Computed values

Crystal  Case  Theory  Remark  Position of the -1/-2 charge transition level relative to the valence-band maximum of 4H-SiC [eV]
interstitial C near the interface between nitrided SiO₂ and the polar faces of 4H-SiC  0.6 Å into the amorphous SiO2 from interface 2, the C face, (000-1), of 4H-SiC against nitrided SiO2, bonded to 1 C + 3 Si at charge +2, bonded to 1 C + 2 Si at charge -4  TASK  one site in one model; one charge is only metastable; includes a wider rearrangement of the stack; its rebonding leaves an atom further out short of a bond; the defect moves or rebonds away from this site; the same calculation in HSE06 missed its lab check  3.06